First-principles data

## gaseous MnCp(CO)2(OH2)⁺, doublet, cation of: aquadicarbonyl(cyclopentadienyl)manganese
ωB97X-D3(BJ) results
zero-point energy: 3.481 eV